Computed values

formula  functional  result
ZnGa₂O₄(100) [Fd3̄m] with an Ag₂F(101̄0) [P3̄m1] overlayer  r2SCAN+rVV10  shortest distance across the interface 1.95 Å; interface dipole potential step ΔV -1.68 eV
InSe(0001) [P6̄m2] with a Si(111) [Fd3̄m] overlayer, fit 2  r2SCAN+rVV10  shortest distance across the interface 2.29 Å
AlSb(110) [F4̄3m] with a Ta₅B₆(010) [Cmmm] overlayer  r2SCAN+rVV10  shortest distance across the interface 2.06 Å
Cu₃NbS₄(110) [P4̄3m] with an IrO₂(100) [P4₂/mnm] overlayer  r2SCAN+rVV10  shortest distance across the interface 1.86 Å
LiRhO₂(101̄4) [R3̄m] with a MoO₂(010) [P2₁/c] overlayer  r2SCAN+rVV10  shortest distance across the interface 1.84 Å; interface dipole potential step ΔV 1.82 eV
SiGe(110) [F4̄3m] with a TiRu(110) [Pm3̄m] overlayer  r2SCAN+rVV10  shortest distance across the interface 2.39 Å; interface dipole potential step ΔV -0.383 eV
Pnma PdSi(101) on R-3c Ga2O3(0001)  r2SCAN+rVV10  shortest distance across the interface 1.72 Å; interface dipole potential step ΔV -0.316 eV
CdAs₂O₆(101̄1) [P3̄1m] with an Ag(111) [Fm3̄m] overlayer, fit 3  r2SCAN+rVV10  shortest distance across the interface 2.23 Å; interface dipole potential step ΔV -1.07 eV
SrGa₂Te₄(010) [Cccm] with a C(0001) [P6₃/mmc] overlayer  r2SCAN+rVV10  shortest distance across the interface 3.06 Å; interface dipole potential step ΔV 0.431 eV
InSbS₃(001) [Pnma] with a HfRu(111) [Pm3̄m] overlayer  r2SCAN+rVV10  shortest distance across the interface 2.35 Å; interface dipole potential step ΔV -0.338 eV
P63/mmc Ru(0001) on P4/nmm BaHBr(001)  r2SCAN+rVV10  shortest distance across the interface 2.63 Å; interface dipole potential step ΔV 1.03 eV
Lu₂Sn₂O₇(110) [Fd3̄m] with an Ag(110) [Fm3̄m] overlayer  r2SCAN+rVV10  shortest distance across the interface 2.35 Å; interface dipole potential step ΔV 0.00216 eV